First-principles data

crystal, space group, theory, cell volume per atom [Å^3/atom]
LiSbTe2, R3m, PET-MAD-S 1.6 (machine-learned potential), 35.9